Ru(0001) (clean surface), reaction [C6H17N2Si]* + Ru(dmpd)2 → dmpd* + [C6H17N2Si]Ru(dmpd)* (Ru(dmpd)2 = bis(2,4-dimethylpentadienyl)ruthenium) at a full inhibitor layer of bis(dimethylamino)dimethylsilane (bound by SiMe2(NMe2)2 → SiC6H17N2* + ½ H2; 1.9 per nm²), 1.57 nm² supercell, gas pressure 10 Pa
functional: transition-state theory on rev-vdW-DF2//r²SCAN+rVV10
remark: not checked against measurements; from a constrained structure, not a true saddle; with estimated vibrations
log10 of the rate constant from the adsorbed state in s⁻¹ at 250 °C: -21.0

gas-phase reaction MoO2Cl2 → MoOCl2 + O
functional: r²SCAN-D4//PBE0-D3(BJ)
remark: not checked against measurements
298 K enthalpy of reaction: 624.8 kJ mol⁻¹

the reaction C2H4* → CH2CH* + H* on Al-terminated θ-CuAl2(001)
functional: rev-vdW-DF2
remark: not checked against measurements
reaction energy with each species adsorbed separately: 0.08 eV

pair of neutral Cs and Hf atoms in vacuum, lowest state found, referenced to the free atoms
functional: scalar-relativistic CCSD(T)
remark: not checked against measurements
two-body interaction energy at 0.4 Å separation: 8460.2 eV
two-body interaction energy at 0.8 Å separation: 777.2 eV
two-body interaction energy at 0.9 Å separation: 485.7 eV
two-body interaction energy at 1 Å separation: 315.1 eV
two-body interaction energy at 1.1 Å separation: 208.7 eV

organosilica glass (SiCOH) with Si:CH3 = 3:1 (model composition Si30C10O55H30), reaction Si-O + HF → Si-F + H-O of one molecule with one Si-O bond, for one representative 1.6 Å Si–O bond, attacked Si coordinated by 4 O, leaving O by 2 Si, Si–O–Si angle 164°
functional: rev-vdW-DF2 on r²SCAN+rVV10 geometries
remark: the same calculation in r2SCAN+rVV10 missed its lab check on reaction energies; the glass is a bond-switching model
product-state energy with the free molecule plus empty glass as the zero of energy (negative = more stable): 0.04 eV

*CH3NH → *CH3N + *H on the Al/Ir-terminated IrAl(110) facet
functional: harmonic transition-state theory on optB88-vdW//rev-vdW-DF2
remark: the same calculation in rev-vdW-DF2 missed its lab check on barriers
log10(k_f/s⁻¹) at 200 °C: 5.8
log10(k_f/s⁻¹) at 300 °C: 7.2
log10(k_f/s⁻¹) at 400 °C: 8.2
common logarithm of the rate constant of the back reaction in s⁻¹ per site, at 300 °C and unit coverages: 3.0

gaseous Zr(OiPr)2, name: diisopropoxozirconium
functional: ωB97M-V without VV10//ωB97X-D3(BJ)
remark: not checked against measurements; a ground state's spin is unsure; spin-contaminated
average static electronic dipole polarizability: 25.6 Å3

Sb-for-Si substitution at an undercoordinated Si site (three Si–N back bonds, one dangling bond) near the interface in SiO2-capped Si3N4, depth in a-Si3N4 = 6.8 Å, relative to interface 1
functional: HISS
remark: one site in one model; the defect moves or rebonds away from this site; the same calculation in HSE06 missed its lab check
Fermi level above the amorphous Si3N4 VBM at which charge states 0 and -2 have equal formation energy: 3.32 eV

one added water molecule (whole or as two hydroxyls) in amorphous In-Ga-Zn oxide (In:Ga:Zn = 2:1:1), at a site beside a void where it rests at charge 0 as two hydroxyls, with O bonded to Zn at 2.06 Å, In at 2.11 Å, and O bonded to Ga at 1.85 Å, Zn at 2.04 Å, Fermi level at the conduction band minimum, against water vapour
functional: HSE06 (relaxed in HSE06)
remark: a learned potential made the glass; not checked against measurements, and a related check on crystals missed; without dispersion; one site in one model
charged-state formation energy (q = 0): -1.16 eV

dication [Ga(C6H4NO2)(H2O)4]²⁺ in water, octahedral, singlet, ligand bound by 1 carboxyl O and 1 ring N; ligand, in any protonation state: picolinate
functional: B3LYP-D4/C-PCM with 12 explicit outer waters
average distance from gallium to the coordinated carboxyl oxygen: 1.970 Å
mean coordination bond length ⟨Ga–N(ring)⟩: 2.057 Å
mean gallium–oxygen distance for inner-sphere water ligands: 2.013 Å
H-bond count with outer waters (solute as donor): 8
number of H-bonds accepted from outer-shell waters: 2

a-Si3N4 with 4.3 NH2/nm² and 4.3 NH/nm², H2 adsorbed on a full inhibitor layer of CF3COOH (bound by CF3COOH + NH2* → C2O2F3* + NH3; 3.4 per nm²), 1.16 nm² supercell, gas pressure 10 Pa
functional: transition-state theory on ωB97M-V//r²SCAN+rVV10
remark: r2SCAN+rVV10 missed its lab check on layers' densities and losses; one patch of a glass that a learned potential made; the slab has a lower form
log10 of the equilibrium site occupancy (fraction of sites) by the intact molecule at 250 °C, neglecting reactions: -7.1

Rh(CO)* → Rh* + CO* on Rh(111) with 7.9 preadsorbed O atoms per nm², surface cell area 1.01 nm²
functional: rev-vdW-DF2
remark: this method puts whole depositions too far uphill; the layer rearranges into a higher form than its reference, and a lower one may exist; the search may have missed a lower arrangement of the layer
reaction energy with each species adsorbed separately: -0.07 eV

SiOCH model surface of methylated a-SiO2 (2.8 Si-CH3/nm², 1.4 OH/nm²), reaction O-H* + Ru(tmm)(CO)3 → O-Ru(CO)3(tmm·H)* (Ru(tmm)(CO)3 = tricarbonyl(trimethylenemethane)ruthenium) at a full inhibitor layer of butyl(dimethylamino)dimethylsilane (bound by SiMe2(nBu)(NMe2) + H* → SiC6H15* + C2H7N; 0.7 per nm²), 1.45 nm² supercell
functional: optB88-vdW//r²SCAN+rVV10
remark: not checked against measurements; a higher saddle may lie on the way; an unconfirmed saddle; one patch of a glass that a learned potential made; the slab may have a lower form
E_TS relative to the separated reactants: 0.70 eV
energy barrier with respect to the adsorbed state: 1.53 eV
ΔE_TS = E_TS(with inhibitor) − E_TS(without inhibitor), best site on each surface: 0.48 eV

corundum (alumina), Sb_Al, charge -1, spin 1/2, about C3 symmetry, nucleus: O with 3 Al at 1.80 to 1.90 Å, 2.61 Å from the atom with the most spin, mean of 3 alike
functional: PBEsol on HSE06 geometries
isotropic ¹⁷O HFCC: -44.8 MHz
¹⁷O anisotropic HFCC A_aniso (A∥ = A_iso + 2A_aniso): -7.13 MHz
nuclear quadrupole coupling constant of ¹⁷O: 2.68 MHz
Voronoi spin population of the atom: 0.059 electrons

(2×1)-reconstructed Si(001) slab with the remaining surface sites capped by Cl atoms, reaction In(CH3)3(g) → In(CH3)2* + CH3* (dissociative adsorption) at the two atoms of one dimer (bare Si and bare Si), 2.36 nm² supercell
functional: r²SCAN+rVV10
change in the cell's outward dipole (with the products adsorbed, from the surface before the step): 0.35 e Å

low-density a-InGaZnO4 (ρ = 5.24 g/cm³), Zn atom (bonded to 4 O at 1.89 to 2.18 Å), pristine structure from quench run 3
functional: r2SCAN
remark: such values missed their lab check; a learned potential made the glass
⁶⁷Zn quadrupolar coupling constant C_Q: 28.4 MHz
η_Q: 0.72